DFT results

| compound | space group | method | cell volume per atom [Å³/atom] |
|---|---|---|---|
| Tl₃ClBr₂ | P6̄m2, No. 187 | PET-OMat-S (machine-learned potential) | 37.3 |